First-principles data

Zr3Au2In (space group P4/mmm) was studied in MS-B86bl, where its density of states within about 0.4 eV of the Fermi level equals 0.879 states/eV per atom.

Within MVS, the (100) surface of LaPt2B2C (space group I4/mmm) (7.7 Å film) is found to have a work function of 3.88 eV.

The (100) surface of Pt2Ni5Ga2 (space group C2/m) (10.5 Å film) was studied in DFT-HSE06, where its density of states within about 0.2 eV of the Fermi level equals 0.603 states/eV per atom.

Within rVV10, a substitutional Sn impurity at the Te site in 2H-tungsten(IV) telluride (space group P63/mmc) (1 in 16) is found to have a calculated widest gap near the Fermi level of 0.400 eV and a calculated gap between filled and empty levels of 0.000 eV. When WTe2 (1T', 6-layer polytype) is measured, the band gap is 0.06 eV (quantum spin Hall monolayer on bilayer graphene/6H-SiC, scanning tunneling spectroscopy).

Zr5MnSb2 (space group I4/mcm) was studied in SevenNet-0 (machine-learned potential), where its bulk modulus equals 100 GPa.

Within DFT (LDA), the (100) surface of UCuSb2 (space group P4/nmm) (4.3 Å film) is found to have a density of states within about 0.2 eV of the Fermi level of 2.747 states/eV per atom, a spin polarisation near the Fermi level of 73.93 % and a largest spin moment on one atom of 1.794 μB.

Within DFT-HSE06, the (100) surface of cupric molybdate-III (space group P-1) (4.6 Å film) (remark: not the ground state) is found to have an ionization energy of 6.19 eV.

A neutral Se-site vacancy (site 3 of 9) in Pt5Se9Te (space group P3m1) (45-atom cell, from the pure elements) was studied in OFR2 (remark: doubtful: it includes the strain energy of another functional's geometry), where its defect formation energy equals 1.55 eV.